DFT results

Within DFT-PBEsol, the neutral point defect Pd<sub>In</sub> (next to 6 In, 6 Pd and 1 Pt) in In<sub>4</sub>Pd<sub>3</sub>Pt (R3) (supercell size: 32 atoms, reference: pure elements) (remark: doubtful) is found to have a formation energy of 1.30 eV. The point defect Sn<sub>Ga</sub> in Ga<sub>2</sub>Mo<sub>2</sub>C (P6<sub>3</sub>/mmc) (1 out of 16) was studied in BEEF-vdW, where its density of states within about 0.4 eV of the Fermi energy equals 0.436 states/eV per atom. Within hybrid DFT (HSE06), the (001) surface of NpS2 (P4/nmm) (7.5 Å film) is found to have a density of states within about 0.2 eV of the Fermi energy of 0.330 states/eV per atom, a spin polarization ratio near the Fermi energy of 59.35 % and a maximum atom-resolved spin moment of 3.522 Bohr magnetons. Within Stillinger-Weber (force field), ordered CdS<sub>0.2</sub>Se<sub>0.8</sub> (I-4) is found to have a shear modulus (VRH average) of 33.05 GPa, a polycrystalline Young's modulus (Hill) of 82.60 GPa, a stiffness matrix element C11 of 94.94 GPa, a stiffness matrix element C12 of 33.01 GPa, a stiffness matrix element C13 of 36.89 GPa and a stiffness matrix element C33 of 91.17 GPa. Within DFT-PBEsol, Ru2OsP12 (P1) is found to have an E<sub>f</sub> of -0.50 eV per atom. Within DFT-PBEsol, a (100)-oriented RuNiLaBaO<sub>6</sub> surface (I-4) (11.1 Å thick film) is found to have a calculated electronic band gap of 0.00 eV. Within SOGGA11, the neutral point defect Pd<sub>Ir</sub> in PdIr<sub>2</sub>Ti<sub>3</sub> (P4/mmm) (supercell size: 24 atoms, reference: pure elements) is found to have a formation energy of 0.69 eV. SrZrO<sub>3</sub> (strontium zirconium trioxide) (C2/c) was studied in optB86b-vdW (remark: doubtful: it includes the strain energy of another functional's geometry), where its E<sub>f</sub> equals -3.44 eV per atom. In experiments on SrZrO3 (Pnma), the formation enthalpy is -1767.3 kJ/mol (298 K). Within hybrid DFT (HSE06), O substituting for S (site 1 of 3) in LiBa2GaS4 (P21/m) (1 in 16) is found to have a lattice parameter along the a axis of 7.135 Å, a lattice constant b of 7.003 Å, a lattice parameter c of 8.261 Å, an average distance from the dopant site to its 2 nearest neighbors of 1.834 Å and a ΔV<sub>atom</sub>/V<sub>atom</sub> of -0.732 %. Within DFT (r2SCAN), HgBa<sub>2</sub>O<sub>2</sub>Br<sub>2</sub> (C2/m) is found to have an E<sub>f</sub> of -2.25 eV per atom. Within HSE12, a (100)-oriented NiCoLaP<sub>2</sub> surface (I-4m2) (7.6 Å thick film) is found to have a magnetic moment per atom of 0.33 Bohr magnetons per atom. The (100) surface of Sr2Ti2AsSbOF2 (I4mm) (6.1 Å film) was studied in hybrid DFT (HSE06) (remark: doubtful: it includes the strain energy of another functional's geometry), where its γ<sub>surf</sub> equals 1.01 J m⁻².